[LDA] silver antimonide (Ag3Sb) in P6_3/mmc (remark: doubtful): density of states within about 0.2 eV of the Fermi level = 0.185 states/eV per atom
[LDA] tantalum vanadium nitride (TaVN2) in P-6m2, biaxially strained by -2% in the (0001) plane: density of states within about 0.2 eV of the Fermi level = 0.080 states/eV per atom
[LDA] Cd4SSe3 in Pmm2 (remark: doubtful): density of states within about 0.2 eV of the Fermi level = 0.083 states/eV per atom
[GGA-PBE] Mn-Sn compound Mn3Sn in P6_3/mmc, non-spin-polarized: density of states within about 0.2 eV of the Fermi level = 2.397 states/eV per atom
[GGA-PBEsol] Co-Al compound CoAl in P2_13, (111)-plane biaxial strain: +3.6%, cell clamped out of plane: density of states within about 0.2 eV of the Fermi level = 0.906 states/eV per atom, energy relative to the unstrained cell = 35.14 meV/atom, mean in-plane stress, positive in tension = 12.24 GPa
[GGA-PBEsol] zirconium tantalum silicide (ZrTaSi2) in P4/mmm: density of states within about 0.2 eV of the Fermi level = 0.535 states/eV per atom, mean Fermi velocity = 4.452 10⁵ m/s, shear modulus (Hill average) = 59.10 GPa, Young's modulus (Hill average) = 156.0 GPa, elastic constant C11 = 219.0 GPa, elastic constant C12 = 170.3 GPa
[GGA-PBE] zirconium tantalum germanide (ZrTaGe2) in Pmm2: density of states within about 0.2 eV of the Fermi level = 0.466 states/eV per atom, mean Fermi velocity = 5.700 10⁵ m/s
[rev-vdW-DF2] NbSnS2Se2 in P3m1, biaxially strained by -0.8% in the (0001) plane: density of states within about 0.2 eV of the Fermi level = 0.401 states/eV per atom, energy relative to the unstrained cell = 1.449 meV/atom, mean in-plane stress, positive in tension = -1.237 GPa